Computed values

formula; symmetry; functional; mean distance from the La site to its 6 nearest neighbours [Å]
Mo₄Bi₃LaN₁₂; C2, monoclinic; HSE06; 2.558